With MACE-MPA-0 (machine-learned potential), we obtain for a substitutional W impurity at the Ti site in GeTiZr (I4/mmm) (substituted fraction x = 1/10) a substitutional energy of 0.50 eV.
Calculations on a substitutional Fe impurity at the Ru site in Ca2Ir3RuSi4 (P-4m2) (substituted fraction x = 1/4) with DFT (r2SCAN) yield a substitutional energy of 1.48 eV.
Calculations on a (110)-oriented surface of AlCr4 (I4/m) (4.5 Å thick film) with DFT-PBEsol (remark: doubtful) yield a workfunction of 4.02 eV.
With rVV10+U, we obtain for the (111) surface of Cs2UBr6 (Fm-3m) (19.1 Å film) (remark: doubtful: it includes the strain energy of another functional's geometry) a surface energy σ of -0.52 J m-2.
With optB88-vdW, we obtain for a (0001)-oriented film of In3Pt2 (approximately 11 Å thick, with Sn on the outermost In sites) a density of states within about 0.2 eV of the Fermi energy of 0.501 states/eV per atom.
Calculations on La substituting for Ba in BaMg2Si2 (I4/mmm) (1 in 5) with DFT (r2SCAN) yield a unit-cell parameter a of 4.595 Å, a unit-cell parameter c of 11.09 Å, an avg. dopant–NN distance (16 neighbors) of 3.501 Å and a volumetric strain based on volume per atom of -1.823 %.
With vdW-DF2, we obtain for a substitutional Bi impurity at the S site in Pt3Rb2S4 (Fmmm) (substituted fraction x = 1/16) a total spin moment per cell of 1 Bohr magnetons and a maximum local spin moment of 0.193 Bohr magnetons.
With DFT-PBEsol, we obtain for a substitutional As impurity at the S site in HISTl2 (P4mm) (substituted fraction x = 1/6) a calculated largest Eg near the Fermi energy of 0.546 eV and a calculated E_gap (HOMO-LUMO) of 0.000 eV.